Simulation summary

formula	space group	system	method	calculated E_gap [eV]
BiInRb₂IBr₅	P1	-	HSE06 hybrid DFT	1.54
Ti₅Rh₄Ru	P4/mmm	-	r2SCAN+rVV10	0.00
Cu₅Zn	P4/mmm	-	SG4	0.00
InHf₃N	Pm3̄m	-	r2SCAN meta-GGA	0.00
Ru₂LaSiAs	I4mm	(001) plane strained biaxially by -1%	HISS	0.00
ScAlN2	I41/amd	-4.5% biaxial strain in the (110) plane	DFT (PBEsol)	0.39
TlZnCsF₄	I4mm	-	rMS-RPBEl	4.45
Zn₃CdS₂Se₂	Amm2	-	HSE06 hybrid DFT	2.21